B2GP-PLYP-D3(BJ)//ωB97X-D3(BJ) run on gas-phase dissociative ionization e⁻ + RuCp(CO) → RuCp + CO⁺ + 2 e⁻ (remark: not checked against measurements) finished: thermochemical threshold energy at 0 K = 16.51 eV
B2GP-PLYP-D3(BJ)//ωB97X-D3(BJ) run on dissociative electron ionisation of isolated Ir(CO)2(NO) (products: Ir(CO)(NO), CO⁺, 2 e⁻) (remark: not checked against measurements) finished: thermochemical threshold energy at 0 K = 15.39 eV
ωB97M-V//ωB97X-D3(BJ) run on ion-pair production in the gas phase (e + IrH(CO)4 → Ir(CO)4⁺ + H⁻ + e) (remark: not checked against measurements) finished: thermochemical threshold energy at 0 K = 9.13 eV
ωB97M-V//ωB97X-D3(BJ) run on gas-phase reaction e + W(O)H → WH + O⁺ + 2e (remark: not checked against measurements) finished: thermochemical threshold energy at 0 K = 20.89 eV
B2GP-PLYP-D3(BJ)//ωB97X-D3(BJ) run on the gas-phase dissociative ionization e⁻ + PdS → Pd⁺ + S + 2 e⁻ (remark: not checked against measurements; includes a large, rough spin-orbit shift) finished: thermochemical threshold energy at 0 K = 11.04 eV
r2SCAN-D4//ωB97X-D3(BJ) run on the gas-phase dissociative ionization e⁻ + Sb(SiH3)3 → Sb(SiH3)2 + SiH3⁺ + 2 e⁻ (remark: not checked against measurements) finished: thermochemical threshold energy at 0 K = 10.72 eV
PBE0-D3(BJ)//ωB97X-D3(BJ) run on gas-phase dissociative electron attachment e⁻ + Hmmp → mmp⁻ + H, parent molecule: 1-methoxy-2-methyl-2-propanol, mmp: 1-methoxy-2-methyl-2-propoxyl radical (remark: not checked against measurements) finished: thermochemical threshold energy at 0 K = 2.52 eV
ωB97M-V//ωB97X-D3(BJ) run on electron-induced dipolar dissociation of gaseous ReO(NH2) into ReO⁺ and NH2⁻ (remark: not checked against measurements; a ground state's spin is unsure) finished: thermochemical threshold energy at 0 K = 12.16 eV